When trigonal SnSi4C5 [P3m1, no. 156] is calculated with GFN1-xTB (tight binding), the lowest zone-centre optic mode frequency (negative when imaginary) is 87.96 1/cm.
When tetragonal MoFe [P4/nmm, no. 129] is calculated with TM (remark: not the ground state), the density of states within about 0.2 eV of the Fermi energy is 0.851 states/eV per atom, the avg. Fermi velocity v_F is 3.167 10⁵ m/s, the DOS spin polarization near E_F is 27.11 % and the max. atomic spin moment m_s is 2.332 μ_B.